Simulation summary

1. ThCr2Si2-type SrPd2Sb2, (001)-oriented surface: r2SCAN+rVV10 surface formation energy 0.9 J/m^2
2. tetragonal Ir2TlP2 (space group I4/mmm, no. 139), (001)-oriented surface: r2SCAN+rVV10 surface formation energy 0.4 J/m^2
3. PbFCl-type BaIF, (001)-oriented surface: r2SCAN+rVV10 surface formation energy 0.2 J/m^2
4. tetragonal PtHg2 (space group P4/mmm, no. 123), (100)-oriented surface, alternative slab cut: GGA-PBE surface formation energy 0.5 J/m^2
5. RbRh2As2 (space group I4/mmm), (001) surface: GGA-PBE surface formation energy 0.3 J/m^2
6. hexagonal BaTh2Si6 (space group P6/mmm, no. 191), (0001)-oriented surface: r2SCAN+rVV10 surface formation energy 1.1 J/m^2
7. orthorhombic NbP2 (space group Cmc2_1, no. 36), (041)-oriented surface: r2SCAN meta-GGA surface formation energy 1.5 J/m^2
8. RbRhPtPb2 (space group I-4m2), (001) surface, another cut: GGA-PBE surface formation energy 0.3 J/m^2
9. tetragonal Ca2Ir (space group I4/mcm, no. 140), (100)-oriented surface: GGA-PBE surface formation energy 0.7 J/m^2
10. cubic IrPS (space group P2_13, no. 198), (100)-oriented surface: r2SCAN meta-GGA surface formation energy 1.7 J/m^2
11. orthorhombic Ba2Pb2Ti3O10 (space group Fmm2, no. 42), (100)-oriented surface: r2SCAN+rVV10 surface formation energy 0.4 J/m^2
12. cubic ScTiPt2 (space group Fm-3m, no. 225), (110)-oriented surface: r2SCAN+rVV10 surface formation energy 1.5 J/m^2
13. tetragonal ZnGa8As9 (space group I-4m2, no. 119), (332)-oriented surface: r2SCAN meta-GGA surface formation energy 0.7 J/m^2
14. Cu3Au-type Pt3Zn, (110)-oriented surface: r2SCAN meta-GGA surface formation energy 1.9 J/m^2
15. hexagonal PdWS2 (space group P6_3mc, no. 186), (10-13)-oriented surface: r2SCAN+rVV10 (remark: perhaps lowered by a distortion) surface formation energy 1.1 J/m^2
16. tetragonal Pt2AuGa (space group P4/mmm, no. 123), (102)-oriented surface: r2SCAN meta-GGA surface formation energy 1.2 J/m^2